Computed values

1. the reaction CCO* → C2* + O* on Rh(100): rev-vdW-DF2 breaking C-O bond distance at the TS 1.90 Å, imaginary frequency of the transition state (magnitude, rigid slab) 447 cm⁻¹, q_Bader(ads) at the TS -1.08 e, ZPE(TS) − ZPE(reactant state) -0.10 eV